Sr-Hf co-doped wurtzite GaN with 12.5% Sr and 12.5% Hf on the cation sites (0 GPa, Ga$_{36}$Sr$_6$Hf$_6$N$_{48}$ quasirandom supercell, single configuration) was studied in HSE06 (remark: this method missed its lab check), where its calculated band-gap energy (counting any defect levels) equals 2.0 eV.
An As substitutional on O in B-niobium pentoxide (Wyckoff position 8f, coordinated by 2 Nb at 1.94 Å on average) was studied in r2SCAN with HSE06 band edges (remark: a lower state may be missing; this method missed its lab check on levels), where its zero-phonon line energy E$_{ZPL}$ for capture of a hole by the defect with charge -1 equals 3.03 eV, its relaxation energy for hole capture in charge state -1 equals 0.81 eV, its average phonon energy ⟨ħω⟩ for hole trapping at a defect of charge -1 equals 48 meV, its classical hole capture barrier from the configuration coordinate diagram (initial charge -1) equals 1.53 eV and its full width at half maximum of the emission band at room temperature for hole capture at charge -1 equals 0.54 eV.